First-principles data

rock-salt PbSe, Ba replacing Pb (BaPb), Δμ_i = 0 for all elements, relative to the elemental phases by rev-vdW-DF2 with HSE06 band edges (remark: not checked against measurements) -> E_form (E_F at midgap) -2.99 eV, most stable charge state with the Fermi level at midgap 0.00 e
clean Ni(111), ordered monolayer of the thiol C6HF5S (R-SH → RS* + ½ H2, R = pentafluorophenyl), molecular coverage 3.21 nm⁻², 2 per periodic cell by optB88-vdW on rev-vdW-DF2 geometries (remark: not checked against measurements) -> energy of reaction per attached molecule starting from the unfunctionalised substrate and the gas (negative if downhill) -2.07 eV
In-Ga-O in the amorphous phase (In:Ga at. ratio 1:1), hydroxyl's O at an O vacancy holding two H (charge +2) by HSE06 ΔSCF on r²SCAN geometries (remark: a learned potential made the glass; some sites aren't minima in HSE06) -> O 1s binding energy shift scatter (1σ, 8 sites) 0.21 eV
decomposition of adsorbed SiClF₂ to adsorbed SiClF and adsorbed F on silicon-terminated HfSi(210) (indexed with b < c < a) by r²SCAN+rVV10//rev-vdW-DF2 (remark: not checked against measurements) -> reaction energy for separately adsorbed reactants and products 0.05 eV